DFT results

At the SOGGA level, AlGaInBSb₄ in I4̄ shows a theoretical E_gap of 0.37 eV.